Computed values

NaPbCrCl6 (P-31c); r²SCAN+U+rVV10; ab-plane hole mass: 6.3 m_e; effective mass of holes in the c direction: 8.4 m_e
WTeSe (P-6m2); r²SCAN+rVV10; Vzz at the Te nucleus: -15.3 ×10²¹ V/m²; EFG asymmetry parameter η at the Te site: 0.00; Vzz at the Se nucleus: -10.1 ×10²¹ V/m²; EFG asymmetry parameter η at the Se site: 0.00
strontium molybdate(IV) (SrMoO3) (Ibam); r²SCAN+U; maximum spin moment within an atomic sphere: 1.02 Bohr magnetons; altermagnetic stabilisation energy, min E_other − min EAM: -83 meV per magnetic atom
La7In (Fm-3m); r²SCAN; reflection dip wavelength λ_dip: 700 nm; dip reflectivity R_dip: 69 %
C6H8N2O2S (P-1); r²SCAN+rVV10; nitrogen 2p occupation number per atom: 3.3; normalized first moment of the occupied N 2p projected density of states about the VBM: -5.84 eV; sulfur 3p occupation number per atom: 4.3; normalized first moment of the occupied S 3p projected density of states about the VBM: -1.27 eV
LaYSi (P4/nmm); r²SCAN; Vzz at the La nucleus: 0.62 ×10²¹ V/m²; EFG asymmetry parameter η at the La site: 0.00; abs(CQ) for La: 3.08 MHz; highest-frequency La NQR line: 0.660 MHz; Vzz at the Y nucleus: -4.64 ×10²¹ V/m²; EFG asymmetry parameter η at the Y site: 0.00
yttrium(III) sulfide (Y2S3) (P2_1/m); r²SCAN; conduction-band effective mass: 0.80 m_e
methylammonium hexafluorosilicate (C2H12F6N2Si) (Pnnm); r²SCAN+rVV10; n-type DOS effective mass: 1.2 m_e; electron effective density of states (Nc) at 300 K: 3.3e+19 cm^-3; energy separation to the next conduction band: 0.51 eV; hole effective mass mh*: 27 m_e; effective hole mass for density of states calculations: 24 m_e; valence band effective density of states Nv at 300 K: 3e+21 cm^-3
Pr5C2Br9 (P2_1/c); r²SCAN+rVV10; effective hole mass along a direction tilted 4° from the c axis: 4.2 m_e; hole effective mass along [010]: 12 m_e; valence-band hole effective mass at an angle of 4° to the reciprocal axis a*: 42 m_e
LaSc2ZrO (P4/mmm); r²SCAN; volume-specific absorption cross-section σ_abs/V of a small sphere in H₂O (400–700 nm): 19 μm²/μm³; volume-specific absorption cross-section σ_abs/V of a small sphere in H₂O (700–1350 nm): 5.4 μm²/μm³
Cs2TlSbBr6 (P2_1/c); r²SCAN+rVV10; cell volume per atom: 39.0 Å³/atom
anti-ThCr2Si2-type Dy2BiO2; r²SCAN (remark: metallic, and in good metals electrons carry most of the heat); K/G: 2.09; P-wave velocity VP: 3.70 km s⁻¹; transverse speed of sound: 2.00 km s⁻¹; mean sound velocity vm: 2.23 km s⁻¹; θ_Debye: 244 K; lower limit of lattice thermal conductivity: 0.58 W m-1 K-1
Hf2Zr3Al (Pmc2_1); r²SCAN; unscreened Drude plasma energy: 2.30 eV; unscreened plasma energy (minimum over polarisation directions): 2.06 eV; lowest plasmon energy ħω_pl: 16.31 eV; negative of the ratio of the real to the imaginary part of the permittivity at 633 nm: 0.02; opaque-surface solar absorptance α_sol: 39 %; luminous transmittance of a 10 nm thick film: 17 %
La6GeAs5 (C2/m); r²SCAN+rVV10; ρλ figure of merit along the worst transport axis: 32.2 ×10⁻¹⁶ Ω m²
Sc2AuZn16 (R3m); r²SCAN; CIELAB lightness L*: 79; a* (CIELAB colour): 1; CIE 1976 b* coordinate: -4; metric chroma C*ab: 4
Sc2Co5ZnSi2 (P4/mbm); r²SCAN; cell volume per atom: 13.1 Å³/atom
germania (GeO2) (Pbcn); r²SCAN; theoretical band gap Eg: 2.79 eV; vs experiment: GeO2 (rutile, P42/mnm): band gap 4.68 eV
Cs2Hg2SnCl4 (I4/mmm); r²SCAN+rVV10; unscreened Drude plasma energy: 1.75 eV; unscreened plasma energy (minimum over polarisation directions): 0.43 eV; lowest plasmon energy ħω_pl: 2.33 eV; optical transparency window width ΔE above the plasmon: 0.12 eV; opaque-surface solar absorptance α_sol: 64 %; luminous transmittance of a 10 nm thick film: 95 %
AgMgNiF6 (C2/c); r²SCAN+U; stiffness matrix element C46: -7.7 GPa
Cs3K(O2)3 (R-3c); r²SCAN; plasma frequency: 0.60 eV; root-mean-square Fermi velocity: 0.51 ×10⁵ m/s; ρ0λ product: 75.6 ×10⁻¹⁶ Ω m²; smallest principal plasma frequency: 0.39 eV; largest principal plasma frequency: 0.88 eV; product of resistivity and electron mean free path along the most favourable axis: 37.9 ×10⁻¹⁶ Ω m²
CaMn3N3 (P2_1/m); r²SCAN; bulk modulus: 102 GPa
Pt3CrO8 (P6_3mc); r²SCAN; Vzz at the Cr nucleus: 4.56 ×10²¹ V/m²; EFG asymmetry parameter η at the Cr site: 0.00; abs(CQ) for Cr: 16.5 MHz; highest-frequency Cr NQR line: 8.27 MHz
AsP (C2/m); r²SCAN+rVV10; stiffness matrix element C44: 44.4 GPa; stiffness matrix element C55: 27.9 GPa; stiffness matrix element C66: 24.8 GPa; stiffness matrix element C15: -19.7 GPa; stiffness matrix element C25: -7.0 GPa; stiffness matrix element C35: -39.3 GPa
YFeNi2 (R-3m); r²SCAN; dNN(Fe–Ni): 2.43 Å; dNN(Y–Ni): 2.88 Å; dNN(Y–Fe): 2.94 Å
Ra2CaSeO6 (Fm-3m); r²SCAN; highest-frequency O NQR line: 2.81 MHz
Cu3Nb(PO4)4 (Pm); r²SCAN; copper 3d occupation number per atom: 9.1; band center ε_3d − EF of occupied Cu states: -2.42 eV; niobium 4d occupation number per atom: 2.5; band center ε_4d − EF of occupied Nb states: -6.23 eV; phosphorus 3p occupation number per atom: 1.0; band center ε_3p − EF of occupied P states: -6.31 eV
Sc3Cu4Zn2 (C2/m); r²SCAN; ε2^inter(3 eV): 9.4; ε2^inter(5 eV): 8.2
Sc4SiN2S (P-6m2); r²SCAN; DOS(EF): 0.28 per eV per atom
CeZr7O16 (P1); r²SCAN; valence-band separation Ev1 − Ev2: 0.12 eV
Gd3Bi2O8 (Cm), 155Gd Mössbauer spectrum; r²SCAN; mean isomer shift δ with respect to a source in SmPd3: 0.50 mm/s
LaGa (P212121); r²SCAN; DOS(EF): 0.62 per eV per atom
C8H7N3O4 (P-1); r²SCAN+rVV10 shifted to the HSE06 gap; lowest photon energy with direct absorption coefficient α_dir ≥ 1 μm⁻¹: 3.72 eV; theoretical absorption onset energy minus bandgap: 0.34 eV; lowest photon energy with direct absorption coefficient α_dir ≥ 10 μm⁻¹: 4.63 eV; direct absorption coefficient at 589 nm: 0.00 per μm; ideal solar conversion efficiency of a 0.5 micron thick PV cell without phonon-assisted absorption: 1.0 %